Sr2Ca2Mn3FeO12 (Pm) | r2SCAN+U | distance between the nearest manganese and oxygen atoms 1.88 Å | distance between the nearest iron and oxygen atoms 1.90 Å | distance between the nearest calcium and oxygen atoms 2.36 Å | distance between the nearest strontium and oxygen atoms 2.46 Å
Ca2LaAu2 (No. 127) | r²SCAN | elastic stiffness C11 76.9 GPa | elastic stiffness C12 47.3 GPa | elastic stiffness C13 37.9 GPa | elastic stiffness C33 53.9 GPa | elastic stiffness C44 22.0 GPa | elastic stiffness C66 22.4 GPa